Computed values

1. Cd₃SSeTe in Imm2, no. 44, (100) face, 8.9 Å slab: PBE0@PBE theoretical direct band gap 2.554 eV
2. GeSe₂ in I-42d, no. 122, (110) face, 15.0 Å slab: DFT-HSE06 theoretical direct band gap 2.346 eV; vs experiment: bulk GeSe2 (P21/c): band gap 2.5 eV (crystalline)
3. ZnSnS₂ in R3m, no. 160: PBE0@PBE theoretical direct band gap 2.314 eV
4. In₃AlGaP₅ in Cm, no. 8, (010) face, 6.0 Å slab: HSE06@PBE theoretical direct band gap 1.373 eV